DFT results

InGaZnO4 (amorphous, low density, 4.75 g/cm³), O atom (of a hydroxyl; neighbours Ga at 1.85 Å (which has 4 O), Zn at 1.93 Å (4 O); H at 1.014 Å; 1.01 Å from the defect) at interstitial H (charge -1; as a hydroxyl; nearest metals Ga at 2.3 Å, Zn at 2.5 Å, Ga at 2.7 Å, Ga at 2.8 Å and Zn at 3.0 Å); HSE06 on r2SCAN geometries (remark: such values missed their lab check; a learned potential made the glass; it may ionize in a larger cell; metals trap two of the electrons, and in HSE06 such forms are almost never as stable as charge +1; includes a lasting rearrangement of the glass); C_Q(¹⁷O): 6.11 MHz; quadrupolar asymmetry: 0.31
amorphous mixed oxide of indium, gallium and zinc in the atomic proportions 2:2:1, O atom (bonded to 2 In and 2 Zn at 1.97 to 2.27 Å), quenched structure 1, no defects; LAK on r2SCAN geometries (remark: such values missed their lab check; a learned potential made the glass); C_Q(¹⁷O): -1.40 MHz
single Pb adatom on monolayer MoS2; r2SCAN+rVV10; distance to the closest S atom at the energetically most favorable site: 2.63 Å; height above the topmost atom of the clean surface at the most stable adsorption site: 2.61 Å; QTAIM (Bader) charge at the minimum-energy site: 0.34 e; Hirshfeld spin moment (absolute value) of the adsorbed atom at its global-minimum adsorption site: 1.32 μ_B
aqueous cleavage of the Si-O bond of Si(OH)-O at a bridgehead of the cage Si(OSiH2O)3SiH (a cluster model of SiO2) by F⁻, 3 additional explicit H₂O, etchant at 1 mol L⁻¹, associative reaction path; ωB97M-V/C-PCM//B3LYP-D4 (remark: this method missed its lab check); ΔG‡(25 °C, largest rise from reactants or any earlier minimum): 49.1 kJ mol⁻¹; log₁₀(k_TST/s⁻¹) per bond (25 °C, [etchant] = 1 M): 4.2
the gas-phase dissociative ionization e⁻ + TiF(NMe2) → TiF + NMe2⁺ + 2 e⁻; r2SCAN-D4//ωB97X-D3(BJ) (remark: not checked against measurements; a ground state's spin is unsure; the ion is taken intact, though it has a lower isomer); 0 K thermochemical limit for the reaction: 12.09 eV
hydroxylated β-Ga2O3(010) (initially 5.8 terminal and 5.8 bridging OH/nm²) with 8.7 OH/nm² replaced by Br, reaction OH(surface) + 1/2 Br2(g) → Br(surface) + 1/2 O2(g) + 1/2 H2(g), periodic surface cell, 1.37 nm² in area; r2SCAN+rVV10 (remark: not checked against measurements; a rebuilt layer, which a real surface needn't reach); mean differential reaction energy over the range from zero to this coverage: 1.75 eV
SiCH3 on Si-terminated CoSi2(111) with 16.1 preadsorbed Si atoms per nm², slab area 1.12 × 10⁻¹⁴ cm² per cell; r2SCAN+rVV10//rev-vdW-DF2 (remark: the same calculation in rev-vdW-DF2 missed its lab check on clean surfaces); energy of formation from CH4(g), SiH4(g) and H2(g): 0.13 eV; ΔE_ads relative to the clean surface (positive = weaker adsorption): 0.95 eV
reaction Me-amd* → CH3NC(CH3)NCH2* + H* on Al/Co-terminated CoAl(110), Me-amd: N,N'-dimethylacetamidinate; RPBE//rev-vdW-DF2 (remark: the program warned about an electronic state); activation barrier relative to the adsorbed reactant: 0.78 eV
ZrCl4 on O-precovered Ir(111) (quarter monolayer, fcc hollows, 2×2 periodicity), undissociated, 0.98 molecules/nm²; vdW-DF2; min. d(Zr–O), adsorbate Zr to surface O: 2.16 Å
Au in Fm-3m, Zr_{Au}; LAK + defect scattering theory; dρ_0/dc (c → 0): 11.1 μΩ cm per at.%
the reaction H2* + Cl* → HCl* + H* on Al/Rh-terminated RhAl(110); harmonic transition-state theory on r2SCAN+rVV10//rev-vdW-DF2 (remark: the same calculation in rev-vdW-DF2 missed its lab check on barriers); log10 of the forward reaction rate per site in s⁻¹ at unit coverages and 200 °C: -2.3; log10 of the forward reaction rate per site in s⁻¹ at unit coverages and 300 °C: 0.4; log10 of the forward reaction rate per site in s⁻¹ at unit coverages and 400 °C: 2.3; base-10 logarithm of the per-site reverse rate constant in s⁻¹ at 300 °C and unit coverages: 10.1
Br in place of one Mo atom 5.2 Å below the Mo(111) surface; r2SCAN+rVV10 on rescaled rev-vdW-DF2 geometries (remark: the same calculation in rev-vdW-DF2 missed its lab check on pure metals); E_sub (Br from HBr(g) − ½H2(g), Mo to Mo(s)): 4.29 eV
wurtzite-type AlN with yttrium substituted on 33.3% of the cation sites, (0001) layer biaxially strained by -2%, one Al32Y16N48 quasirandom cell, no configurational averaging; r2SCAN+rVV10; V/N_cation: 24.58 Å3; c/a ratio: 1.610; mean dimensionless internal parameter, u: 0.3832; σin-plane, mean (+ tensile, − compressive): -5.2 GPa
gas-phase electron-impact dissociative ionization e + W(PF3)3 → W(PF3)2⁺ + PF3 + 2e; ωB97M-V//ωB97X-D3(BJ) (remark: not checked against measurements; far from the other functionals; a ground state's spin is unsure); 0 K thermochemical limit for the reaction: 9.73 eV
wurtzite Al0.75Sc0.25N with carbon and oxygen impurities occupying 2.08% and 2.08% of the anion sublattice, respectively, σ = 0, monodomain, single SQS configuration, Al36Sc12CN46O; DFT-r2SCAN (remark: the same calculation in r2SCAN+rVV10 missed its lab check); d33 piezoelectric coefficient: 15.0 pm/V; d31 piezoelectric coefficient: -5.4 pm/V; d15 piezoelectric coefficient: -2.3 pm/V; d33,f (clamped film, along c): 9.45 pm/V
4H-SiC in P63mc, B on C's site next to B on C's site, 4H polytype, charge -1, spin 1/2, on the quasi-cubic site of C and the quasi-cubic site of C, about Cs symmetry, nucleus: C with 4 Si at 1.84 to 1.89 Å, 3.1 Å from the atom with the most spin; DFT-HSE06; ¹³C Fermi contact term a: 1.12 MHz; dipolar part of the ¹³C hyperfine interaction, (A∥ − A_iso)/2: 1.85 MHz; atomic spin population (Voronoi partitioning): 0.017 electrons; atomic s spin population ρs (PAW sphere): 0.001 electrons; PAW-sphere p spin population of the atom: 0.011 electrons
breakup of the free diatomic anion BO⁻ into B⁻ and a neutral oxygen atom; ωB97M-V//ωB97X-D3(BJ) (remark: not checked against measurements); energy of dissociation at 0 K: 10.60 eV
beta-Si3N4 (0001) with 6.0 OH and 6.0 NH groups per nm², dichlorobis(cyclopentadienyl)hafnium adsorbed, 1.50 nm² of surface per supercell; transition-state theory on ωB97M-V//r2SCAN+rVV10 (remark: not checked against measurements; the slab has a lower form); Arrhenius activation energy of molecular desorption at 250 °C: 0.79 eV; log10 of the first-order rate constant for molecular desorption in s⁻¹ at 150 °C: 8.3; log10 of the first-order rate constant for molecular desorption in s⁻¹ at 250 °C: 10.2; log10 of the first-order rate constant for molecular desorption in s⁻¹ at 350 °C: 11.4; log10 of the first-order rate constant for molecular desorption in s⁻¹ at 450 °C: 12.2
reaction Ti(N(CH3)2)* + H* → Ti* + HN(CH3)2* on Al-terminated γ-TiAl(110); optB88-vdW//rev-vdW-DF2 (remark: this method puts whole depositions too far uphill); ΔE_rxn (species adsorbed separately): 0.98 eV
CH2CH/Co(0001); rev-vdW-DF2; minimum bond length from adsorbed-species carbon to surface cobalt: 1.92 Å; minimum bond length from adsorbed-species hydrogen to surface cobalt: 1.80 Å; largest C-H bond length inside the adsorbate: 1.16 Å; C–C bond length in the adsorbate: 1.42 Å
Ag solute at a Σ17 [001](410) symmetric tilt GB in fcc Cu, one Cu atom replaced by solute per 0.79 nm² of GB, 1.1 Å from the boundary plane; DFT-r2SCAN (remark: this method missed its lab check); energy change on moving the solute from a substitutional site in bulk Cu to the segregation site: -0.14 eV
the reaction Ru(C2H5)Cp(CO)2* → Ru(C2H4)Cp(CO)2* + H* on Ru(10-11); harmonic transition-state theory on optB88-vdW//rev-vdW-DF2 (remark: the same calculation in rev-vdW-DF2 missed its lab check on barriers); 200 °C forward rate constant, log10(k/s⁻¹): 7.3; 300 °C forward rate constant, log10(k/s⁻¹): 8.2; 400 °C forward rate constant, log10(k/s⁻¹): 8.9; log10 γ at 300 °C, γ = reaction probability per gas-surface collision: 0.0
borophosphosilicate glass with three B and two P to 14 Si (modelled as Si28B6P4O75), reaction B-O + HCl → B-Cl + H-O of one molecule with one B-O bond, at one 1.35 Å bond picked for a low product, with the attacked B bonded to 3 O, and the leaving O to 1 B and 1 Si at an angle of 134° to the bond; rev-vdW-DF2 on r2SCAN+rVV10 geometries (remark: not checked against measurements; the glass is a bond-switching model); reactant complex energy with respect to the isolated molecule and the empty glass: 0.10 eV
reaction Cu(acac)* → Cu(CH3C(O)CHC(CH2)O)* + H* on Al-terminated θ-CuAl2(001), acac: acetylacetonate; rev-vdW-DF2 (remark: this method puts whole depositions too far uphill; the surface itself rearranges); ΔE_rxn (species adsorbed separately): 0.48 eV